{"formula": "W2C", "sg": "P-31m", "case": "Ca solute, Δμi ≤ 0 and vacancy E_f ≥ 0 as the only bounds on the rich limits, no limits from other compounds", "xc": "RPBE on r2SCAN geometries", "remark": "the same calculation in r2SCAN missed its lab check", "equilibrium activation energy Q for diffusion via W vacancies in the W-rich limit, measured from its lowest-energy site [eV]": 4.28, "activation energy for W-vacancy-mediated diffusion at equilibrium under C-rich conditions, referenced to the most stable site [eV]": 4.23}
{"formula": "WSi2", "sg": "I4/mmm", "case": "Pd solute, Δμi ≤ 0 and vacancy E_f ≥ 0 as the only bounds on the rich limits, no limits from other compounds", "xc": "PBEsol on r2SCAN geometries", "remark": "the same calculation in r2SCAN missed its lab check; may not be converged with the cell's size; this route is in doubt", "equilibrium activation energy Q for diffusion via W vacancies in the W-rich limit, measured from its lowest-energy site [eV]": 10.17, "activation energy for Si-vacancy-mediated diffusion at equilibrium under W-rich conditions, referenced to the most stable site [eV]": 2.42, "activation energy for W-vacancy-mediated diffusion at equilibrium under Si-rich conditions, referenced to the most stable site [eV]": 8.21, "equilibrium activation energy Q for diffusion via Si vacancies in the Si-rich limit, measured from its lowest-energy site [eV]": 4.48}